{"formula": "NaCdAlF6", "sg": "P6322, No. 182", "xc": "r2SCAN+rVV10", "bulk elastic modulus [GPa]": 86}
{"formula": "Yb2Ta7C8", "sg": "P-3m1, No. 164", "xc": "r2SCAN", "computed energy gap [eV]": 0.0}
{"formula": "Ag2CuAsS4", "sg": "Pmn21, No. 31", "xc": "r2SCAN", "shear modulus [GPa]": 19, "E [GPa]": 53}
{"formula": "K2CuV2O8", "sg": "P21", "xc": "r2SCANh", "computed energy gap [eV]": 2.4}
{"formula": "BC2N", "sg": "Cm, No. 8", "case": "(310) face", "xc": "r2SCAN", "γ_surf [J m-2]": 1.2}
{"formula": "Ba2Ti2Si3O12", "sg": "P213, No. 198", "xc": "r2SCAN", "shear modulus [GPa]": 55, "E [GPa]": 141}
{"formula": "Ge2AsS2", "sg": "C2/m, No. 12", "xc": "vdW-DF-cx", "crystal density [g/cm³]": 4.33, "energy relative to competing phases [meV per atom]": 134, "total DOS at the Fermi energy [per eV per atom]": 0.29}
{"formula": "Ni8Si8HTe8", "sg": "R3m, No. 160", "xc": "r2SCAN", "ΔEf [eV/atom]": -0.1}
{"formula": "Rb2CaSbO3F3", "sg": "R3m", "xc": "derived from HSE06, and from the study of self-trapping (r2SCAN, with the carrier's self-interaction removed), with any spin-orbit correction", "computed self-trapped electron level above the VBM (any SOC correction included in the gap) [eV]": 0.96}
{"formula": "Lu8Ge3RuO20", "sg": "P1, No. 1", "xc": "r2SCAN", "net magnetic moment μ [μB per atom]": 0.0}
{"formula": "TlMgI3", "sg": "Pnma, No. 62", "xc": "r2SCAN", "ΔEf [eV/atom]": -1.0}
{"formula": "strontia", "sg": "P63/mmc, No. 194", "xc": "r2SCAN", "electron band mass [mₑ]": 0.42, "experiment": "SrO (Fm-3m): electron mass = 0.77 m_e (polaron, Hall mobility)"}
{"formula": "CaDyOs2Si2", "sg": "P4/nmm", "xc": "r2SCAN", "remark": "4f levels left out", "computed energy gap [eV]": 0.0}
{"formula": "α-gallium oxide hydroxide", "sg": "Pnma, No. 62", "xc": "r2SCAN+rVV10", "bulk elastic modulus [GPa]": 148}
{"formula": "Li2La8Si6O25", "sg": "P3, No. 143", "xc": "r2SCAN", "crystal density [g/cm³]": 4.96, "energy relative to competing phases [meV per atom]": 29, "cohesive energy (E_coh) [eV/atom]": 6.68}
{"formula": "AcZrO2N", "sg": "Pna21, No. 33", "xc": "r2SCAN", "volume per atom [Å³ per atom]": 15}
{"formula": "TaNi2Pd", "sg": "I4/mmm, No. 139", "case": "(112) face, slab: large", "xc": "the study of adsorption in BEEF-vdW (on RPBE's structures)", "BEEF-vdW ensemble uncertainty in the C adsorption energy [eV]": 0.30, "BEEF-vdW ensemble uncertainty in the O adsorption energy [eV]": 0.17, "BEEF-vdW error estimate for the adsorption energy of carbon relative to that of oxygen [eV]": 0.40}
{"formula": "CsCu2NbSe2S2", "sg": "P-4, No. 81", "xc": "HSE06", "computed smallest direct band-gap energy Eg,dir [eV]": 2.71}
{"formula": "CaCdS2", "sg": "R-3m", "xc": "r2SCAN+rVV10", "ionisation energy of a hydrogen-like donor [meV]": 15.0, "effective donor Bohr radius aD [Å]": 29.9, "static relative permittivity εr screening a point charge": 15.9}
{"formula": "Na2HgGeO4", "sg": "Pmn21, No. 31", "xc": "DD-RSH-CAM with spin-orbit coupling", "computed energy gap [eV]": 4.5}
{"formula": "CuMg2AlSe4", "sg": "I-42m, No. 121", "xc": "PBEsol", "crystal density [g/cm³]": 4.00, "energy relative to competing phases [meV per atom]": 42}
{"formula": "Y3RuTe2", "sg": "C2/m", "xc": "r2SCAN", "shear modulus [GPa]": 31, "E [GPa]": 81}
{"formula": "KNi3In4", "sg": "R-3m", "xc": "r2SCAN+rVV10", "shear modulus [GPa]": 25, "E [GPa]": 64}
{"formula": "SmFe2Si2", "sg": "I4/mmm, No. 139", "case": "(105) face, no spin", "xc": "PBEsol", "γ_surf [J m-2]": 2.1}